{"compound": "InGaZnO₄", "space_group": "P2/m", "system": "S substitutional on O, with its cations ordered, on the O site with 1 Ga + 3 In neighbours at a mean 2.15 Å, net spin 0 μB at charge +6 and 1 μB at charge +5, in a metastable form at charge +6", "method": "DD-r2SCAN", "remark": "it has rearranged away from the named sites; the same atoms are lower as another defect; one charge is never the lowest (negative U); an unsure charge correction", "mass-weighted displacement ΔQ between the charge states (+6/+5) [amu^½ Å]": 6.06, "largest displacement of an atom between the charge states (+6/+5) [Å]": 0.50}
{"compound": "interstitial H in amorphous In-Ga-Zn-O with an In:Ga:Zn atomic ratio of 3:2:1", "system": "mean over 5 sites with 1 In + 1 Ga around the hydroxyl's O, Fermi level at the conduction band minimum, against ½H2", "method": "hybrid DFT (HSE06)", "remark": "a learned potential made the glass; not checked against measurements", "formation energy (charge +1) [eV]": -1.08}
{"compound": "acetic acid adsorbed on clean Al(111)", "system": "coverage 0.91 per nm², intact", "method": "r2SCAN+rVV10", "work function change on adsorption [eV]": -0.35}
{"compound": "pair of neutral Pd and Os atoms in vacuum", "system": "lowest electronic state found, head-on collision, by centre-of-mass energy", "method": "scalar-relativistic r2SCAN", "remark": "not checked against measurements; lacks spin-orbit coupling, which matters here", "distance of closest approach (at 1 eV) [Å]": 1.848, "distance of closest approach (at 3 eV) [Å]": 1.774, "distance of closest approach (at 10 eV) [Å]": 1.626, "distance of closest approach (at 30 eV) [Å]": 1.427, "distance of closest approach (at 100 eV) [Å]": 1.183}
{"compound": "dissociative ionization of gaseous MoCl₄(NH₂) by electron impact to give MoCl₄ + NH₂⁺ + 2 e⁻", "method": "B2GP-PLYP-D3(BJ)//ωB97X-D3(BJ)", "remark": "not checked against measurements", "thermochemical threshold energy at 0 K [eV]": 13.38}
{"compound": "pair of neutral P and Ta atoms in vacuum", "system": "lowest electronic state found, classical scattering by the repulsive part of the potential, by centre-of-mass energy", "method": "scalar-relativistic Hartree-Fock", "remark": "not checked against measurements", "momentum-transfer cross section (at 100 eV) [Å²]": 4.06, "momentum-transfer cross section (at 300 eV) [Å²]": 2.49, "momentum-transfer cross section (at 1000 eV) [Å²]": 1.28, "momentum-transfer cross section (at 3000 eV) [Å²]": 0.656}
{"compound": "amorphous oxide of In and Ga in the atomic ratio 1:5", "system": "O atom (bonded to 2 In and 1 Ga; 3.86 Å from the defect) at an O vacancy holding two H (charge +2; as one H on metal and a hydroxyl; the missing O was bonded to 1 In and 3 Ga; nearest metals Ga at 1.9 Å, Ga at 2.2 Å, Ga at 2.3 Å, In at 2.5 Å and Ga at 3.6 Å)", "method": "DFT (r2SCAN)", "remark": "such values missed their lab check; a learned potential made the glass", "quadrupole coupling C_Q of ¹⁷O [MHz]": 5.63, "field-gradient asymmetry η": 0.45}
{"compound": "clean (110) surface of NiAl", "system": "surface Al atom (bonded to 6 Ni and 4 Al, and to I of the adsorbate; 0.1 Å below the adsorbate-free surface's top heavy atom) beside reacted HI (split into I (on Al and Ni) and H (on Ni)), coverage 1.08 per nm²", "method": "r2SCAN+rVV10", "remark": "other products may be lower", "shortest bond length Al-Ni [Å]": 2.44, "longest bond length Al-Ni [Å]": 2.50, "shortest bond length Al-Al [Å]": 2.87, "longest bond length Al-Al [Å]": 2.89, "bond length Al-I (to the adsorbate) [Å]": 2.89}
{"compound": "amorphous Al₂O₃ film surface with an areal OH density of 7.2/nm²", "system": "reaction Mo(MeCp)(CO)2(NO) → Mo(MeCp)(CO)(NO)* + CO (Mo(MeCp)(CO)2(NO) = dicarbonyl(methylcyclopentadienyl)(nitrosyl)molybdenum) at a full inhibitor layer of (dimethylamino)trimethylsilane (bound by SiMe3(NMe2) + H* → SiC3H9* + C2H7N; 2.7 per nm²), 1.11 nm² cell", "method": "r2SCAN+rVV10", "remark": "not checked against measurements; an unconfirmed saddle; one patch of a glass that a learned potential made; the slab has a lower form", "transition-state energy (relative to the separated reactants) [eV]": 1.88, "activation barrier (from the adsorbed state) [eV]": 2.64, "shift of the transition-state energy by the inhibitor (inhibited less uninhibited surface, each at its best site) [eV]": 1.77}
{"compound": "aqueous conversion of [CoF5(OH)]³⁻ (octahedral, quintet) to [CoF5(OH)]³⁻ (octahedral, singlet)", "method": "PBE0-D3(BJ)/SMD//B3LYP-D4 with no outer waters", "remark": "not checked against measurements; a species may have a lower form", "standard Gibbs energy change at 25 °C [kJ/mol]": 43.3}
{"compound": "the reaction SiClCH3* → SiCH3* + Cl* on Si-terminated TiSi(210) (axes b < c < a)", "method": "rev-vdW-DF2", "remark": "this method missed its lab check", "activation barrier from the adsorbed reactant [eV]": 0.24}
{"compound": "GeAsSe", "space_group": "Pnna", "system": "Cl substitutional on Se", "method": "DD-RSH-CAM", "distance from the Cl atom to its nearest neighbour, Ge (charge +1) [Å]": 2.32, "displacement of the Cl atom from the lattice site (charge +1) [Å]": 0.28, "distance from the Cl atom to its nearest neighbour, Ge (charge -1) [Å]": 2.19, "displacement of the Cl atom from the lattice site (charge -1) [Å]": 0.15}